Simulation summary

Be2TeSe (space group Cmmm) / LDA / mean electronic dielectric constant ε$_{∞}$: 6.591 / mean long-wavelength refractive index: 2.567